Simulation summary

| Crystal | System | Functional | Remark | Result |
|---|---|---|---|---|
| clean monoclinic HfO2(001) slab | surface O atom (bonded to H and 2 Hf; 0.2 Å above the adsorbate-free surface's top heavy atom) beside reacted HCOOH (split into CHO2 (on Hf) and H (on O)), adsorbate coverage of 0.95 per nm² | PBEsol ΔSCF on r²SCAN+rVV10 geometries | its lab check passed, but had no case like this; the surface is metastable, as it has a lower form; other products may be lower | O 1s binding energy (referenced to the vacuum level of the adsorbate-free surface, calibrated to one measured line) 537.70 eV; O 1s binding energy shift relative to the substrate peak 1.52 eV |
| amorphous SiO2 with 4.1 OH per nm² | surface O atom (bonded to Si, and to Zr of the adsorbate; 0.4 Å below the adsorbate-free surface's top heavy atom; one of 2 alike) beside the adsorbed product of the step O-H* + O-Zr(NEtMe)3* → (O)2Zr(NEtMe)2* + HNEtMe (earlier: Zr(NEtMe)4 binds at O-H and loses NEtMe as HNEtMe), coverage 0.69 per nm² | PBEsol ΔSCF on r²SCAN+rVV10 geometries | its lab check passed, but had no case like this; one small patch, and a learned potential made the glass; the surface is metastable, as it has a lower form; the product may have lower forms | O 1s binding energy (referenced to the vacuum level of the adsorbate-free surface, calibrated to one measured line) 536.67 eV; O 1s binding energy shift relative to the substrate peak -1.49 eV |
| hydroxyl-terminated α-Al2O3(0001) at a bridging OH coverage of 15.3 nm⁻² | surface O atom (bonded to 2 Al, and to Sb of the adsorbate; accepting an H bond from O; level with the adsorbate-free surface's top heavy atom) beside the adsorbed product of the step O-H* + Sb(OEt)3 → O-Sb(OEt)2* + EtOH, adsorbate coverage of 0.73 per nm² | r²SCAN ΔSCF on r²SCAN+rVV10 geometries | its lab check passed, but had no case like this; the product may have lower forms; less sure, as electrons probably drifted into a level that the hole pulls down | O 1s binding energy (referenced to the vacuum level of the adsorbate-free surface, calibrated to one measured line) 534.45 eV; O 1s binding energy shift relative to the substrate peak 0.20 eV; core-hole screening contribution to the O 1s BE shift relative to the substrate signal -0.19 eV |
| hydroxylated anatase TiO2(001) surface (4.7 terminal OH/nm²) | O atom (bonded to O and 3 Ti of the surface) of adsorbed atomic O, adsorbate coverage of 0.78 per nm² | r²SCAN ΔSCF on r²SCAN+rVV10 geometries | the real surface's full reconstruction is left out; a bond of the surface opens; less sure, as electrons probably drifted into a level that the hole pulls down | O 1s binding energy (referenced to the vacuum level of the adsorbate-free surface, calibrated to one measured line) 538.38 eV; O 1s binding energy shift relative to the substrate peak 2.73 eV; core-hole screening contribution to the O 1s BE shift relative to the substrate signal 0.51 eV |